DFT results

HSE06 gives Na substituting for W in W2C in P-31m (1 in 18) a substitution energy E<sub>sub</sub> of 1.8 eV.

rev-vdW-DF2 predicts that a neutral Ge vacancy (V<sub>Ge</sub>) in ordered Ge<sub>0.125</sub>Si<sub>0.875</sub> in Pmn2<sub>1</sub> (supercell size: 32 atoms, chemical potential limit: Si-rich) (remark: doubtful: it includes the strain energy of another functional's geometry) has a ΔE<sub>f</sub> of 2.9 eV.

r2SCAN gives the (100) face of Ta<sub>8</sub>Sn in I4/mmm (4.9 Å thick film) a specific surface energy of 3.1 J m⁻².

LDA gives neutral N in an interstitial position (N<sub>i</sub>) in TiTe in P4/nmm (32-atom simulation cell) a mean density of states in a window of roughly ±0.4 eV centred on E<sub>F</sub> of 0.760 states/eV per atom.

MACE-MPA-0 (machine-learned potential) gives ordered BaHf<sub>0.5</sub>Zr<sub>0.5</sub>Sn<sub>2</sub>O<sub>7</sub> in C2 a shear modulus (VRH average) of 27.84 GPa, a VRH Young's modulus of 73.47 GPa, a maximum zone-centre vibrational frequency of the computational cell of 727.1 cm⁻¹, a mixing enthalpy with respect to C2 BaZrSn<sub>2</sub>O<sub>7</sub> and C2 BaHfSn<sub>2</sub>O<sub>7</sub> of 0.142 meV per atom, a Poisson's ratio (Hill) of 0.319 and a v<sub>L</sub> (polycrystal) of 4.327 km/s.

PBEsol gives PtPd3Ni4 in I4/mmm a cell volume per atom of 13 Å³/atom.

PBEsol gives the (11-20) face of Ru<sub>2</sub>PtAg in R3m (6.8 Å thick film) a specific surface energy of 2.5 J m⁻².

GW (G0W0 from PBEsol) gives Zn4S3Te in Cm a computed widest band gap in the vicinity of the Fermi level of 1.811 eV and a computed HOMO-LUMO gap of 1.811 eV.

mBEEF predicts that a neutral In vacancy (V<sub>In</sub>) (site 4 of 4) in ordered InP<sub>0.75</sub>As<sub>0.25</sub> in P3m1 (32-atom simulation cell) has a computed widest band gap in the vicinity of the Fermi level of 0.816 eV and a computed HOMO-LUMO gap of 0.000 eV.

r2SCAN predicts that the (010) surface of Ca2MgSbBi in Cmc21 (8.7 Å film) has a specific surface energy of 0.6 J m⁻².

r2SCAN predicts that the (110) surface of Zr4AuIn3 in P4/mmm (8.8 Å film) has an avg. NN distance r<sub>NN</sub> of 3.026 angstrom, a slab thickness between the outermost nuclei of 6.912 angstrom and a minimum atomic pair distance r<sub>min</sub> of 2.895 angstrom.

PBEsol predicts that a neutral Ge-on-Al antisite (next to 3 Ge and 1 Pt) in Y2PtAl6Ge4 in R-3m (52-atom cell, from the pure elements) has a ΔE<sub>f</sub> of 1.0 eV.